Calculated properties

According to r²SCAN, the (100) Zr<sub>2</sub>ZnIn surface (I4/mmm, no. 139) (4.3 Å thick layer) has a surface energy of 1.49 J m-2.

According to GGA-PBEsol, the (10-10) CuPd<sub>6</sub>AuSn<sub>4</sub> surface (P-3m1, no. 164) (3.9 Å thick layer) has a surface energy of 1.15 J m-2.

According to MACE-MPA-0 (machine-learned potential), the (100) surface of Fe2ZrSi2 (I4/mmm) (7.6 Å film) has a surface energy of 2.28 J m-2.

According to HSE06, the (11-20) surface of HgSbP (P3m1) (9.6 Å film) (remark: doubtful: it includes the strain energy of another functional's geometry) has a surface energy of 0.07 J m-2.

According to r²SCAN, the (10-10) Sc<sub>2</sub>HfZn<sub>6</sub> surface (P6/mmm, no. 191) (6.4 Å thick layer) has a surface energy of 1.66 J m-2.

According to rMS-RPBEl, the (100) surface of SrCuNiP2 (I-4m2) (10.0 Å film) (remark: doubtful: it includes the strain energy of another functional's geometry) has a surface energy of 0.88 J m-2.

According to MEAM (force field), the (110) VNi surface (P4/mmm, no. 123) (7.0 Å thick layer) has a surface energy of 2.14 J m-2.

According to PET-OMat-S (machine-learned potential), the (11-20) surface of Mg4IrPtSi2 (P-6m2) (8.4 Å film) has a surface energy of 1.15 J m-2.

At the BEEF-vdW level, the (101) Rb<sub>2</sub>TeBr<sub>4</sub>I<sub>2</sub> surface (I4/m, no. 87) (12.7 Å thick layer) (remark: doubtful: it includes the strain energy of another functional's geometry) shows a surface energy of 0.11 J m-2.

According to GGA-PBEsol, the (10-10) SrPtZn surface (P-62m, no. 189) (18.8 Å thick layer) has a surface energy of 0.90 J m-2.

According to r²SCAN+SOC, the (100) BeZn<sub>4</sub>Se<sub>3</sub>Te<sub>2</sub> surface (Imm2, no. 44) (4.0 Å thick layer) (remark: doubtful: it includes the strain energy of another functional's geometry) has a surface energy of 0.29 J m-2.

At the r²SCAN level, the (001) ordered Hf<sub>0.8</sub>Ti<sub>0.2</sub>N surface (I4/m, no. 87) (4.5 Å thick layer) shows a surface energy of 1.64 J m-2.

At the r²SCAN level, the (0001) Ti<sub>3</sub>Mo<sub>2</sub> surface (R-3m, no. 166) (13.7 Å thick layer) shows a surface energy of 2.45 J m-2.

At the r²SCAN+SOC level, the (010) BaSn<sub>5</sub>Te<sub>6</sub> surface (C2/m, no. 12) (13.6 Å thick layer) (remark: doubtful: it includes the strain energy of another functional's geometry) shows a surface energy of 0.26 J m-2.

At the SevenNet-0 (machine-learned potential) level, the (100) Sr<sub>2</sub>Cu<sub>2</sub>ZnO<sub>2</sub>S<sub>2</sub> surface (I4/mmm, no. 139) (6.0 Å thick layer) shows a surface energy of 0.65 J m-2.

According to GGA-PBEsol, the (100) NbRu<sub>3</sub> surface (I4/mmm, no. 139) (5.8 Å thick layer) has a surface energy of 3.12 J m-2.

According to HSE06, the (10-10) La<sub>2</sub>Zn<sub>6</sub>Ge<sub>3</sub> surface (P-62m, no. 189) (6.6 Å thick layer) (remark: doubtful: it includes the strain energy of another functional's geometry) has a surface energy of 1.04 J m-2.

At the GGA-PBEsol level, the (010) WPt<sub>5</sub> surface (Cmmm, no. 65) (17.6 Å thick layer) shows a surface energy of 1.95 J m-2.

At the r²SCAN level, the (100) perovskite LuGaO<sub>3</sub> surface (11.0 Å thick layer) shows a surface energy of 1.52 J m-2.

According to GGA-PBEsol, the (101) BaTiPt surface (P4/nmm, no. 129) (11.6 Å thick layer) has a surface energy of 1.08 J m-2.

At the optPBE-vdW level, the (001) Ti<sub>5</sub>Ir<sub>6</sub>Zn surface (Immm, no. 71) (12.3 Å thick layer) (remark: doubtful: it includes the strain energy of another functional's geometry) shows a surface energy of 2.40 J m-2.

At the r²SCAN level, the (100) SrAg<sub>2</sub>GeSi surface (I4mm, no. 107) (4.4 Å thick layer) shows a surface energy of 0.98 J m-2.

According to PBEsol+D3(BJ), the (10-11) Mg<sub>4</sub>Zn<sub>3</sub> surface (P6<sub>3</sub>/m, no. 176) (7.7 Å thick layer) (remark: doubtful: it includes the strain energy of another functional's geometry) has a surface energy of 1.23 J m-2.

According to GGA-PBEsol, the (11-20) InGa<sub>3</sub>AsSb<sub>3</sub> surface (R3m, no. 160) (6.5 Å thick layer) has a surface energy of 0.51 J m-2.

According to GGA-PBEsol, tetragonal AlHfIr₂Sr(100) (I4̄m2) (4.2 Å thin film) has a surface energy of 1.45 J m-2.

According to r²SCAN, the (010) Ag<sub>2</sub>SnSe<sub>3</sub> surface (Imm2, no. 44) (18.9 Å thick layer) has a surface energy of 0.21 J m-2.

At the GGA-PBEsol level, the (111) Ni<sub>6</sub>In<sub>2</sub>C surface (Fm-3m, no. 225) (8.6 Å thick layer) shows a surface energy of 1.53 J m-2.

According to r²SCAN, the (010) In<sub>4</sub>Bi surface (C2/m, no. 12) (7.0 Å thick layer) (remark: doubtful: it includes the strain energy of another functional's geometry) has a surface energy of 0.32 J m-2.

At the HSE06 level, the (110) Nb<sub>4</sub>RhPt<sub>3</sub> surface (P4/mmm, no. 123) (7.9 Å thick layer) (remark: doubtful: it includes the strain energy of another functional's geometry) shows a surface energy of 2.71 J m-2.

According to HISS, the (001) Cs<sub>2</sub>AgCl surface (Cmcm, no. 63) (19.5 Å thick layer) (remark: doubtful: it includes the strain energy of another functional's geometry) has a surface energy of 0.16 J m-2.

According to HSE06, the (0001) surface of CoAl3 (P63/mmc) (7.5 Å film) (remark: doubtful: it includes the strain energy of another functional's geometry) has a surface energy of 1.80 J m-2.

According to PET-OMAD-S (machine-learned potential), the (100) CuSn<sub>2</sub> surface (Pnma, no. 62) (5.3 Å thick layer) has a surface energy of 0.50 J m-2.